DFT results

## InGaZnO4 with an amorphous structure, O atom (bonded to 1 In and 2 Ga; 3.01 Å from the defect) at an O vacancy holding two H (charge +2; as one H on metal and a hydroxyl; the missing O was bonded to 3 In and 1 Zn; nearest metals In at 1.8 Å, Zn at 2.0 Å, In at 2.4 Å, In at 2.6 Å and Ga at 3.5 Å)
r²SCAN results
remark: not checked against measurements; a learned potential made the glass; includes a lasting rearrangement of the glass; without the cell's charged background, about 0.2 eV higher per unit of positive charge; with the core hole its sign may differ
initial-state O 1s binding-energy shift (relative to its element's mean in the defect-free film): 0.16 eV
initial-state O 1s binding-energy shift (relative to the same atom without the defect): -0.01 eV